Computed values

| crystal | space group | system | method | remark | result |
|---|---|---|---|---|---|
| clean amorphous HfO2 surface | - | surface Hf atom (bonded to 5 O, and to S of the adsorbate; 1.7 Å below the adsorbate-free surface's top heavy atom) beside reacted EtSH (split into C2H5S (on Hf) and H (on O)), areal coverage of 0.84 per square nanometer | r²SCAN+rVV10 | one small patch, and a learned potential made the glass; other products may be lower | min. Hf-O bond distance 2.03 Å; distance from Hf to its farthest bonded O neighbor 2.23 Å; hafnium–sulfur bond distance to the adsorbate 2.46 Å |
| adsorbate-free W (110) facet | - | C atom (in C2H5N; bonded to 2 H and N, and to 2 W of the surface) of the adsorbed product of the step NMe2* → MeN=CH2* + H* (earlier: NMe2 is adsorbed alone), areal coverage of 0.88 per square nanometer | PBEsol ΔSCF on r²SCAN+rVV10 geometries | not checked against measurements; the product may have lower forms | core-level C 1s binding-energy shift (relative to C bonded to 3 H and N in gaseous HNMe2, after adding the adsorbate-free surface's work function) -1.25 eV |
| the reaction CH3CH2CH2CH3* → CH3CH2CH2CH2* + H* on Al/Cu-terminated η2-CuAl(001) (axes b < c < a) | - | - | optB88-vdW//rev-vdW-DF2 | not checked against measurements | reaction energy with each species adsorbed separately -0.11 eV |
| amorphous InGaO_x (In/Ga = 1/2) | - | O atom (of a hydroxyl; neighbours Ga at 1.93 Å (which has 4 O), In at 2.28 Å (7 O); H at 1.003 Å; 1.0 Å from the defect) at interstitial H (charge -1; as a hydroxyl; nearest metals Ga at 2.4 Å, In at 2.6 Å, Ga at 2.7 Å, Ga at 2.8 Å and Ga at 3.1 Å) | r2SCAN | not checked against measurements; a learned potential made the glass; metals trap two of the electrons, and in HSE06 such forms are almost never as stable as charge +1; includes a lasting rearrangement of the glass; without the cell's charged background, about 0.2 eV higher per unit of positive charge; with the core hole its sign may differ | initial-state contribution to the O 1s binding energy shift from the average over O atoms in the defect-free film 0.48 eV; defect-induced initial-state shift in the O 1s binding energy of the same atom 0.63 eV |
| cubic Mo3Al | No. 223 | Ni_Al defect, element-rich limits at μ_i = μ_i(pure element) or where a vacancy formation energy reaches zero, other compounds neglected | PBEsol on r²SCAN geometries | not checked against measurements | Ni impurity formation energy in the Mo-rich limit, referenced to bulk Ni 0.13 eV; Ni impurity formation energy in the Al-rich limit, referenced to bulk Ni 1.09 eV |
| elementary step RuCl4* → RuCl3* + Cl* at the Al/Ru-terminated (110) surface of RuAl | - | - | RPBE//rev-vdW-DF2 | this method puts whole depositions too far uphill | reaction energy with each species adsorbed separately 0.44 eV |
| magnesium oxide | - | Pd_Mg defect, net magnetization 0 μB (q = +2), 1 μB (q = +1) | HSE06 + one-dimensional multiphonon theory | the carrier changes its orbital on the way; other routes probably dominate; such values missed their lab check badly, and real capture can be far faster | hole-capture cross section of the +1 charge state at 300 K, direct multiphonon process 7.5e-23 cm²; hole-capture cross section of the +1 charge state at 150 K, direct multiphonon process 1e-23 cm²; hole-capture cross section of the +1 charge state at 450 K, direct multiphonon process 1.9e-22 cm²; nonradiative hole capture coefficient at 300 K, direct multiphonon emission, for a centre initially in charge state +1 5.8e-16 cm³/s; thermal activation energy of σ_p near 300 K, hole capture by the defect in charge state +1 0.06 eV |
| interstitial O near the interface of amorphous HfO2 on amorphous InGaZn4O7 | - | 0.5 Å into the amorphous InGaZn4O7 from interface 1, bonded to 2 O at charge +2, bonded to 2 Hf + 1 Zn at charge -2, Fermi level at the VBM of amorphous InGaZn4O7, against O2 molecules | HISS | one site in one model; includes a wider rearrangement of the stack; the defect moves or rebonds away from this site; not checked against measurements | defect formation energy in charge state -2 5.44 eV |
| bare cubic TaN(100), distorted | - | Cl atom (bonded to Mo, and to Ta of the surface; Cl-Mo 2.56 Å, Cl-surface Ta 2.46 Å; one of 2 alike) of intact adsorbed MoOCl4, coverage 0.65 per nm² | RPBE ΔSCF on r²SCAN+rVV10 geometries | its lab check passed, but had no case like this; the thin slab distorts; the surface is metastable, as it has a lower form; partly dissociated, with a bond stretched by over 18%; the slab is probably too thin, so it may be 0.4 eV off; at best metastable, as a reacted form is lower | Cl 2p3/2 binding energy (referenced to the Fermi level, calibrated to one measured line) 198.93 eV |
| β-Si3N4(0001) with 6.0 Si-H and 6.0 NH per 100 Å² | - | etch step (*N)2(*NH)SiH + H2O(g) → (*N)(*NH)SiH(OH) + *NH (H2O breaking the Si-N back bond (to *N)), 1.50 nm² surface cell | HSE06-D3(BJ)//r²SCAN+rVV10 | - | calculated energy gap E_g of the thin slab with its surface states prior to the reaction 4.92 eV; vacuum-referenced highest occupied eigenvalue of the slab prior to the step -5.74 eV; vacuum-referenced lowest unoccupied eigenvalue of the slab prior to the step -0.82 eV; calculated electronic gap of the thin slab model with surface-bound products, counting surface states 4.97 eV |
| tetragonal ZrO2 (P42/nmc) | - | pinned to the (011) surface mesh of the polar phase at +2% biaxial strain, own lowest-energy film orientation | HSE06 on r²SCAN+rVV10 geometries | not checked against measurements | E_HOMO − E_HOMO(polar Pca2_1 film), anion-aligned -0.06 eV; E_CBM − E_CBM(polar Pca21 film), aligned at the anions 0.21 eV |
| NH2 adsorbed on Rh(211) precovered with 1.7 hfac per nm² | - | 1.78 nm² cell, hfac: hexafluoroacetylacetonate | r²SCAN+rVV10//rev-vdW-DF2 | the same calculation in rev-vdW-DF2 missed its lab check on clean surfaces; the layer has a lower arrangement that the search missed; the search may have missed a lower arrangement of the layer; the slab's lower magnetic state isn't used; the clean surface's cell may differ in width | adsorption energy penalty vs. the clean surface (positive = weaker binding) -0.06 eV |
| one Y interstitial in hydrogenated amorphous silicon carbide, a-SiC:H, at 42% H | - | lowest-energy site per supercell, averaged over supercells | r2SCAN | not checked against measurements; the glass is a bond-switching model; charge or spin leaves the guest in some cells | trap level E_t − E_v (+/0) 1.75 eV |
| zinc-blende Si0.5Ge0.5 | No. 216 | B_Ge–F_i complex, an ordered alloy, charge -1, spin 1/2, about Cs symmetry, nucleus: F with 1 Si at 1.65 Å, part of the defect, 2.24 Å from the atom with the most spin | HSE06 | this charge is never the stable one; probably depends on the cell's size; in a test radical the isotropic part was over 25% off the all-electron value | isotropic ¹⁹F hyperfine coupling constant 420 MHz; anisotropic ¹⁹F hyperfine constant b (A∥ = a + 2b) 20.9 MHz |
| product complex (PC) for the ligand exchange WH2(O)Cl2(g) + AlH3(g) → WH3(O)Cl(g) + AlH2Cl(g) | - | calculated as a singlet | ωB97X-V | - | W-Cl bond length (bond that breaks during the reaction) 2.65 Å; Mayer bond order of the reaction's scissile W–Cl bond 0.36; Al-H bond length (bond that breaks during the reaction) 3.72 Å; Mayer bond order of the reaction's scissile Al–H bond 0.00; tungsten–hydrogen distance for the bond that the reaction forms 1.68 Å; Mayer bond order for the tungsten–hydrogen bond established in the course of the reaction 0.96 |
| Si0.5Ge0.5 grown pseudomorphically on Si(001) | - | Si atom (bonded to 3 Si at 2.33 to 2.35 Å and 1 Ge at 2.39 Å; 3.2 Å from the defect's centre; 6.3 Å into the Si0.5Ge0.5 from the interface) at interstitial H (charge +1; 8.3 Å into the Si0.5Ge0.5 from the interface) in a stack | PBEsol ΔSCF on HSE06 geometries | atoms' shifts narrowly missed their lab check; one small model of the interface; the frozen core made Si's shifts 12% too large in test molecules | Si 2p XPS peak shift towards higher binding energy from the mean peak position inside defect-free Si0.5Ge0.5 0.26 eV; ΔE_init(Si 2p) relative to the mean binding energy inside defect-free Si0.5Ge0.5 0.24 eV; total Si 2p BE shift minus its initial-state part (ref. mean line inside defect-free Si0.5Ge0.5) 0.02 eV |
| slab of Si(110) whose top-layer atoms are each capped with one H | - | etch step (*Si)(*SiH)2Si• + F2(g) → (*Si)(*SiH)2SiF + F(g) (the dangling bond taking F from F2), 1.25 nm² surface cell | r²SCAN+rVV10 | not checked against measurements; other bonds change too | E(separated products) − E(separated reactants) -4.15 eV; relative energy of the adsorbed product state (separated reactants = 0) -7.83 eV; desorption energy of the gas-phase product 3.67 eV |
| gas-phase F/N(CH3)2 exchange between GaF3 and Al(N(CH3)2)3 yielding Ga(N(CH3)2)F2 and Al(N(CH3)2)2F | - | - | ωB97X-D3(BJ) | - | ΔS_r(T = 298 K, P = 1 bar) 28.7 J/(mol K); ZPE correction to ΔH_rxn 1.3 kJ/mol |
| the reaction Ru(Me-amd)(CO)2* → Ru(Me-amd)(CO)* + CO* on Ru(0001) | - | Me-amd: N,N'-dimethylacetamidinate | harmonic transition-state theory on r²SCAN+rVV10//rev-vdW-DF2 | the same calculation in rev-vdW-DF2 missed its lab check on barriers; a ligand is bound by another atom than usual | log10 k_fwd (s⁻¹) at 200 °C 8.0; log10 k_fwd (s⁻¹) at 300 °C 9.0; log10 k_fwd (s⁻¹) at 400 °C 9.6 |
| cubic scandium oxide | - | Vac_Sc defect, Sc site, CN = 6 (O), d_avg = 2.12 Å, M = 1 μB (q = -2), 0 μB (q = -3) | r2SCAN | one charge is never the lowest (negative U) | configuration-coordinate difference ΔQ between the q = -2 and q = -3 equilibrium geometries 1.62 amu^½ Å; largest shift in atomic position between the relaxed -2 and -3 charge states 0.13 Å |
| low quartz (silica) | - | B_Si–K_i complex, q = 0 | r2SCAN | - | Q_Si (Bader, single atom at r = 4.2 Å from the defect centre) 3.23 e |
| gaseous IrF2(OH) | - | name: difluoro(hydroxo)iridium | binary-encounter-Bethe (BEB) theory on G0W0 levels//ωB97X-D3(BJ) | not checked against measurements | total electron-impact ionization cross section at 100 eV 10.2 Å²; total electron-impact ionization cross section at 200 eV 8.89 Å²; total electron-impact ionization cross section at 500 eV 5.67 Å²; total electron-impact ionization cross section at 1000 eV 3.55 Å² |
| anosovite-type tantalum(V) nitride | - | Ag_Ta defect, Wyckoff position 8f, coordinated by 6 N at 2.09 Å on average | G0W0@r²SCAN + r²SCAN relaxation energies | less sure for a partly filled d or f shell; a charge may not be stable; not converged with the cell's size; not checked against measurements | trap level E_t − E_v (2−/3−) 1.24 eV; trap level E_t − E_v (3−/4−) 1.43 eV |
| Ir(cod)Cp adsorbed on Ir(211) precovered with 7.7 NH per nm² | - | 1.82 nm² cell, cod: 1,5-cyclooctadiene | rev-vdW-DF2 | this method missed its lab check on clean surfaces | formation energy (against Ir(cod)Cp(g)) -1.06 eV; adsorption energy penalty vs. the clean surface (positive = weaker binding) 2.93 eV |